Simulation summary

[DFT (PBEsol)] orthorhombic BaPbHf2O6 (Pmm2, orthorhombic), +2.4% uniaxial deformation along [001]: longest distance from Ba to its first shell of neighbours = 3.119 Å, mean transverse strain = -0.572 %
[DFT (PBEsol)] BaSrTi2O6 (Pmm2): longest distance from Ba to its first shell of neighbours = 2.870 Å
[DFT (PBE)] monoclinic BaAu2PbO4 (C2/m, monoclinic), -1.5% equibiaxial strain in (001): longest distance from Ba to its first shell of neighbours = 2.771 Å, strain normal to the (001) plane = 1.530 %
[DFT (PBE)] BaSi (Cmcm): longest distance from Ba to its first shell of neighbours = 4.233 Å